Computed values

[rev-vdW-DF2] Ti(CH2)Cl3(ads) → TiCl3(ads) + CH2(ads) on C54-TiSi2(131), Si/Ti-terminated, Miller indices referred to axes a < b < c: Ti-C distance in the transition state (breaking bond) = 3.13 Å, magnitude of the transition state's imaginary frequency (rigid slab) = 44 cm-1, net Bader charge on the adsorbate in the transition state = -1.55 e, zero-point correction to the forward barrier = 0.02 eV